Computed values

* TaMgO₃ (Pm-3m): CHGNet 0.3.0 (machine-learned potential) (remark: without LO-TO splitting) highest optical phonon frequency at Γ 504 1/cm
* titanium orthosilicate (TiSiO₄) (Cmmm), (001) in-plane biaxial strain of +3%: DFT (PBEsol) (remark: without LO-TO splitting) highest optical phonon frequency at Γ 798 1/cm